PBE predicts that LaCuOS (P4/nmm) (+0.5% biaxial strain in the (110) plane) has a strain along the (110) plane normal of -0.389 %.

LDA predicts that W₃ReSe₈ (tungsten rhenium selenide) (P-6m2) (+1.6% strain along the [11-20] axis, no transverse cell relaxation) has a near-Fermi-level density of states (DOS, window half-width ≈ 0.4 eV) of 0.257 states/eV per atom and a largest local spin magnetic moment μ$_{spin}$ of 0.000 μB.